First-principles data

Crystal  Symmetry  System  Theory  Formation energy [eV/atom]
PtIr4NiSc2B2  P4/mbm  nonmagnetic calculation  DFT (r2SCAN)  -0.70